First-principles data

| compound | symmetry | method | 450 nm reflectance [%] | 550 nm reflectance [%] | 633 nm reflectance [%] | 650 nm reflectance [%] |
|---|---|---|---|---|---|---|
| rhombohedral Ag2Cu9Ca | R-3m, no. 166 | DFT (r2SCAN) | 57 | 64 | 69 | 71 |
| orthorhombic Zn4Ca2Sr | Immm, no. 71 | DFT (r2SCAN) | 68 | 70 | 76 | 75 |
| trigonal BiSnSb | P3m1, no. 156 | r2SCAN+rVV10 | 93 | 93 | 93 | 93 |
| Sc6Al2C | Fm-3m | DFT (r2SCAN) | 46 | 45 | 53 | 56 |
| orthorhombic Au6HfY | Pmm2, no. 25 | DFT (r2SCAN) | 44 | 53 | 53 | 54 |
| tetragonal Zn6TiMg | P4/mmm, no. 123 | DFT (r2SCAN) | 61 | 60 | 56 | 56 |
| monoclinic Sc4CPSe2 | P2/m, no. 10 | DFT (r2SCAN) | 36 | 38 | 36 | 35 |
| trigonal Rh3Ge2 | P-3m1, no. 164 | DFT (r2SCAN) | 49 | 45 | 49 | 50 |
| tetragonal Sn4PdNi3Sr2 | P-4m2, no. 115 | DFT (r2SCAN) | 43 | 50 | 59 | 60 |
| tetragonal CoSmAsO | P4/nmm, no. 129 | DFT (r2SCAN) | 33 | 36 | 40 | 42 |
| tetragonal In4ZnAu | P4/mmm, no. 123 | DFT (r2SCAN) | 77 | 83 | 81 | 81 |
| orthorhombic Al10Ru2La | Cmcm, no. 63 | DFT (r2SCAN) | 58 | 59 | 60 | 59 |
| tetragonal CuHf2As3 | P-4m2, no. 115 | DFT (r2SCAN) | 39 | 47 | 50 | 52 |
| hexagonal Bi3Zr5N | P6_3/mcm, no. 193 | DFT (r2SCAN) | 48 | 50 | 53 | 53 |
| Y3SeS2 | Immm | DFT (r2SCAN) | 31 | 72 | 82 | 83 |
| tetragonal Al2Rh2CoCrTi2 | P-4m2, no. 115 | DFT (r2SCAN) | 51 | 52 | 51 | 51 |
| Ba2InGa3 | Cm | DFT (r2SCAN) | 62 | 60 | 58 | 58 |
| Y6P5 | C2/m | DFT (r2SCAN) | 36 | 36 | 34 | 33 |
| monoclinic V4CN | P2_1/c, no. 14 | DFT (r2SCAN) | 56 | 54 | 55 | 55 |
| YPdCu | C2/m | DFT (r2SCAN) | 51 | 51 | 51 | 52 |
| tetragonal AuPtHf | P4/mmm, no. 123 | DFT (r2SCAN) | 47 | 39 | 36 | 36 |
| tetragonal Ag5Y4Ca | P4/mmm, no. 123 | DFT (r2SCAN) | 36 | 38 | 55 | 59 |
| orthorhombic CoNbSi | Pnma, no. 62 | DFT (r2SCAN) | 53 | 55 | 55 | 55 |
| orthorhombic AlZr2Sc | Cmcm, no. 63 | DFT (r2SCAN) | 53 | 55 | 55 | 55 |